Simulation summary

orthorhombic SrYAgSSe2 (Cmcm, #63) (in the unit cell of BaYAgSSe2) was studied in DD-RSH-CAM, where its computed smallest direct gap equals 3.189 eV.
orthorhombic SnGe3Si6 (Imm2, #44) (-3% isotropic strain within the (100) plane) was studied in hybrid DFT (HSE06), where its volume equals 21.2 Å³/atom.